At the LDA level, the Zr<sub>2</sub>IrP(001) surface (P2<sub>1</sub>/m) (14.1-Å-thick slab) shows a near-Fermi-level density of states (DOS, window half-width ≈ 0.2 eV) of 0.729 states/eV per atom.